Calculated properties

PET-MAD-S 1.6+D3(BJ) (machine-learned potential) predicts that InAl2Ga3N6 (space group P1) has a Voigt–Reuss–Hill shear modulus of 105.8 GPa, a VRH Young's modulus of 267.9 GPa, a maximum zone-centre phonon frequency ω_max of the modelled cell of 739.9 1/cm, a mixing energy relative to InGa5N6 and InAl5N6 in the R3 structure of 1.123 meV atom⁻¹, a ν_VRH of 0.265 and a Vickers hardness predicted by an empirical model of 15.98 GPa.
MACE-MPA-0 (machine-learned potential) predicts that Si6C3Sn2Ge (space group Cm) has a Voigt–Reuss–Hill shear modulus of 36.46 GPa, a VRH Young's modulus of 96.50 GPa, a maximum zone-centre phonon frequency ω_max of the modelled cell of 614.6 1/cm, a mixing energy relative to Si2CSn and Si2CGe in the R3m structure of 0.881 meV atom⁻¹, a ν_VRH of 0.323 and a Vickers hardness predicted by an empirical model of 5.506 GPa.
SevenNet-0 (machine-learned potential) gives Co2Pt3Ni (space group C2/m) a Voigt–Reuss–Hill shear modulus of 71.00 GPa, a VRH Young's modulus of 193.0 GPa, a ν_VRH of 0.359, an isotropic aggregate V_P of 4.568 km/s, a transverse sound velocity v_t of the polycrystalline aggregate of 2.141 km/s and a Debye temperature Θ_D from the average sound velocity of 300.6 K.
SevenNet-0 (machine-learned potential) gives YHfNi4 (space group F-43m) a Voigt–Reuss–Hill shear modulus of 37.17 GPa, a VRH Young's modulus of 103.2 GPa, a maximum zone-centre phonon frequency ω_max of the modelled cell of 282.2 1/cm, a mixing energy relative to HfNi2 and YNi2 in the Fd-3m structure of 48.40 meV atom⁻¹, a ν_VRH of 0.389 and an isotropic aggregate V_P of 4.609 km/s.
PET-OMAD-S+D3(BJ) (machine-learned potential) predicts that ordered Hg0.5Zn0.5Te0.5Se0.5 (space group P3m1) has a Voigt–Reuss–Hill shear modulus of 11.52 GPa, a VRH Young's modulus of 32.14 GPa, a stiffness matrix element C11 of 59.69 GPa, a stiffness matrix element C12 of 44.92 GPa, a stiffness matrix element C13 of 41.24 GPa and a stiffness matrix element C33 of 95.24 GPa.
PBE+D3(BJ) gives CuInTe2 (space group I-42d) (remark: doubtful) a Voigt–Reuss–Hill shear modulus of 19.02 GPa, a VRH Young's modulus of 50.64 GPa, a stiffness matrix element C11 of 65.81 GPa, a stiffness matrix element C12 of 42.84 GPa, a stiffness matrix element C13 of 42.06 GPa and a stiffness matrix element C33 of 64.89 GPa. Experimentally, it has a Young's modulus of 64 GPa (chalcopyrite, ultrasound).
GGA-PBEsol predicts that Mg2GeO4 (space group I-42d) has a Voigt–Reuss–Hill shear modulus of 34.82 GPa, a VRH Young's modulus of 90.09 GPa, a stiffness matrix element C11 of 95.66 GPa, a stiffness matrix element C12 of 72.21 GPa, a stiffness matrix element C13 of 52.20 GPa and a stiffness matrix element C33 of 110.2 GPa. Experiment gives Mg2GeO4 (spinel, Fd-3m) a shear modulus of 110 GPa (single crystal, 298 K).
MACE-MPA-0+D3(BJ) (machine-learned potential) predicts that CuInSSe (space group Cc) has a Voigt–Reuss–Hill shear modulus of 20.27 GPa and a VRH Young's modulus of 55.18 GPa.
PET-OMat-S (machine-learned potential) predicts that Fe2Co4Ni (space group C2/m) has a Voigt–Reuss–Hill shear modulus of 60.15 GPa, a VRH Young's modulus of 161.3 GPa, a ν_VRH of 0.341, an isotropic aggregate V_P of 5.357 km/s, a transverse sound velocity v_t of the polycrystalline aggregate of 2.633 km/s and a Debye temperature Θ_D from the average sound velocity of 394.6 K.
SevenNet-0 (machine-learned potential) predicts that BiSb3Sn4O14 (space group R-3m) has a Voigt–Reuss–Hill shear modulus of 65.24 GPa, a VRH Young's modulus of 172.1 GPa, a maximum zone-centre phonon frequency ω_max of the modelled cell of 665.5 1/cm, a ν_VRH of 0.319, an isotropic aggregate V_P of 5.920 km/s and a transverse sound velocity v_t of the polycrystalline aggregate of 3.053 km/s.
GGA-PBE gives cubic AlP a Voigt–Reuss–Hill shear modulus of 46.85 GPa, a VRH Young's modulus of 118.2 GPa, a stiffness matrix element C11 of 125.5 GPa, a stiffness matrix element C12 of 61.31 GPa, a stiffness matrix element C44 of 60.37 GPa and a ν_VRH of 0.262.
PET-OMAD-S (machine-learned potential) gives Na8Mg3InPb4 (space group P-6m2) a Voigt–Reuss–Hill shear modulus of 13.17 GPa, a VRH Young's modulus of 32.53 GPa, a maximum zone-centre phonon frequency ω_max of the modelled cell of 206.0 1/cm, a ν_VRH of 0.235, an isotropic aggregate V_P of 2.965 km/s and a transverse sound velocity v_t of the polycrystalline aggregate of 1.746 km/s.
PET-OMAD-S (machine-learned potential) predicts that HfZr3Se7S (space group C2) has a Voigt–Reuss–Hill shear modulus of 34.24 GPa, a VRH Young's modulus of 83.11 GPa, a maximum zone-centre phonon frequency ω_max of the modelled cell of 313.9 1/cm, a mixing energy relative to HfZr3S8 and HfZr3Se8 in the C222 structure of 1.120 meV atom⁻¹, a ν_VRH of 0.214 and an isotropic aggregate V_P of 4.023 km/s.
PET-OMat-S+D3(BJ) (machine-learned potential) predicts that ordered BiSbSe0.5Te2.5 (space group P2/m) has a Voigt–Reuss–Hill shear modulus of 17.22 GPa, a VRH Young's modulus of 45.07 GPa and a ν_VRH of 0.309.
PET-OMAD-S (machine-learned potential) predicts that Sn3GeSi2 (space group Imm2) has a Voigt–Reuss–Hill shear modulus of 25.26 GPa and a VRH Young's modulus of 65.65 GPa.
PET-OMat-S (machine-learned potential) gives Ta2NbCr3N6 (space group P31m) a Voigt–Reuss–Hill shear modulus of 40.66 GPa, a VRH Young's modulus of 114.1 GPa, a maximum zone-centre phonon frequency ω_max of the modelled cell of 572.3 1/cm, a mixing energy relative to NbCrN2 and TaCrN2 in the P3m1 structure of -5.220 meV atom⁻¹, a ν_VRH of 0.403 and an isotropic aggregate V_P of 5.581 km/s.